Computed values

Within LDA on r2SCAN+rVV10 geometries, a freestanding ZnO thin film with (0001) orientation and 4 cation layers derived from the wurtzite structure (P63mc) (2×2 cell, with 2 × (OH⁻ added on the positive face and H⁺ added on the negative face) per 36 Å² cell) (remark: not checked against measurements; rough, as the bare film leaves this phase) is found to have a ΔE_rxn per pair of charges added to the faces (clean-slab reference, H2O consumed, exothermic if negative) of -1.431 eV. interstitial H near the interfaces of the HfO2/SiO2/Si(110) structure (1.7 Å into the amorphous HfO2 from interface 3, the second interface of SiO2 with HfO2, bonded to 1 O at charge +1, bonded to 2 Hf at charge -1) was studied in HSE06 (remark: one site in one model), where its spin-only total magnetic moment of the supercell, charge state 0 equals 1 μ_B, its intrinsic atomic orbital (IAO) partial charge of H in charge state 0 equals 0.01 e and its maximum on-site spin moment from Hirshfeld partitioning, on H, charge state 0 equals 0.68 μ_B. Within r2SCAN with semicore states, an O atom (bonded to 1 In and 3 Zn at 1.93 to 2.16 Å) in amorphous In-Ga-Zn oxide (In:Ga:Zn = 4:1:1) (defect-free, quenched sample 1) (remark: such values missed their lab check; a learned potential made the glass) is found to have a ¹⁷O quadrupole coupling constant (C_Q) of 2.82 MHz. CCO* → CO* + C* on Ir(111) was studied in RPBE//rev-vdW-DF2 (remark: not checked against measurements), where its reaction energy with each species adsorbed separately equals -0.71 eV. Within rev-vdW-DF2, CH2NH2 on Co/Si-terminated CoSi2(110) is found to have a q_Bader(ads) of -0.68 e, a work function change upon adsorption at one adsorbate per 1.21 nm² of -0.72 eV and a harmonic ν_max of the adsorbate of 3334 cm⁻¹. CsC8 (space group P6/mmm) (r2SCAN structure) was studied in PBEsol, where its (ρ₀λ)_a, constant mean free path equals 15.3 ×10⁻¹⁶ Ω m², its ρ₀λ product along c (constant mean free path approximation) equals 195 ×10⁻¹⁶ Ω m² and its resistivity times electron mean free path (same λ for all states, from the directional mean of the conductivity) equals 22.1 ×10⁻¹⁶ Ω m². Interstitial Ru in α-AlF3 (space group R-3c) was studied in r2SCAN with HSE06 band edges (remark: a lower state may be missing; less sure for a partly filled d or f shell; an unsure finite-size correction; the host's gap may be too narrow), where its charge-state transition level (2+/1+) referenced to the VBM equals 4.66 eV and its charge-state transition level (2+/1+) under the CBM equals 5.85 eV. Within r2SCAN, Ta on Re's site in Re (space group P63/mmc) (remark: not checked against measurements) is found to have a solution energy of Ta relative to bulk Ta of 0.48 eV.